With SOGGA11, we obtain for CrRu₃Al₂ in Cmmm a density of states within about 0.2 eV of the Fermi level of 0.703 states/eV per atom and a largest spin moment on one atom of 0.104 μB.
Calculations on CrPt6Cu in Fm-3m with PET-OMat-S (machine-learned potential) yield a shear modulus (Hill average) of 79.71 GPa, a Young's modulus (Hill average) of 212.4 GPa, an elastic constant C11 of 278.8 GPa, an elastic constant C12 of 177.4 GPa, an elastic constant C44 of 108.0 GPa and a Poisson's ratio (Hill average) of 0.332.
Calculations on C₆H₂B₂Cl₂O₄ in P1̄ (at 6 GPa) with MACE-MPA-0+D3(BJ) (machine-learned potential) (remark: without LO-TO splitting) yield a highest zone-center phonon frequency of 3306 cm⁻¹.
With r2SCAN, we obtain for Sc₈AsP₅S₂ in Immm a lattice constant a of 7.513 Å, a lattice constant b of 7.513 Å, a lattice constant c of 10.62 Å, a density of 3.623 g/cm³ and a mean distance to the nearest neighbour of 2.643 Å.
Calculations on Fe₂CrMn in Fm3̄m with MACE-MPA-0 (machine-learned potential) yield a bulk modulus of 115 GPa.
Calculations on Ti₄Ru₆Bi₂SbAs in Cm with PBEsol (remark: doubtful: the gap is so narrow that the bands may be inverted) yield a hole mass (harmonic mean over directions) of 0.562 m_e.
With LDA, we obtain for ZrTiMn₂Co₂ in Pc (remark: doubtful: the cells may be in different spin or electronic states, so their differences needn't come from the stated change) a density of states within about 0.4 eV of the Fermi level of 1.355 states/eV per atom, a spin polarisation near the Fermi level of 0.80 % and a largest spin moment on one atom of 0.232 μB.
With LDA (VWN), we obtain for ScOI (scandium oxyiodide) in Pmmn a hole mass (harmonic mean over directions) of 0.897 m_e.
Calculations on VS₃ in Cmcm with r2SCAN (remark: not the ground state; doubtful: it includes the strain energy of another functional's geometry) yield a formation energy of -0.70 eV per atom.
Experiment gives unstrained Ca2SnO4 (Pbam) a band gap of 5.05 eV. Calculations on Ca₂SnO₄ (calcium orthostannate) in Pbam (+1% biaxial strain in the (100) plane) with HSE06 yield a calculated band gap of 4.45 eV.
With PBEsol, we obtain for BaAu₂AlSn in P4/nmm (at 0.5 GPa) a volume of 23.7 Å³ per atom.
Calculations on CsSrP in P4/nmm with r2SCAN yield a formation energy of -0.91 eV per atom.